Simulation summary

[DD-PBE0] CsPbInBr5Cl (P1): calculated band gap = 4.73 eV
[PBEsol] Nb2CN (Imm2) (remark: doubtful: it relaxed to a cell whose proportions differ from the given one's by over 8%): energy of formation = -0.83 eV/atom
[PBEsol] YSc2N3 (Cmcm): bulk modulus = 157 GPa
[HISS] Sc2ZrN3, (001) film, about 10 Å thick ({110} on the underlying cubic axes), with Y for the outermost Sc: calculated band gap = 0.00 eV
[r2SCAN] BaSrLa2CoTe2O12 (R3): mean electron mass = 4.59 m_e
[r2SCAN] olivine-type cobalt(III) phosphate, Ni replacing Co, 12.5% Ni (remark: not the ground state): largest spin moment on one atom = 3.029 μB
[HSE06] CaMo2Ge2C (P4/mmm), neutral Mo monovacancy, 24-atom cell: density of states within about 0.4 eV of the Fermi level = 0.397 states/eV per atom
[HSE12s] Co2Ag2Cu (C2/m), (001) slab, 5.5 Å film: density of states within about 0.2 eV of the Fermi level = 0.277 states/eV per atom, spin polarisation near the Fermi level = 2.33 %, largest spin moment on one atom = 2.360 μB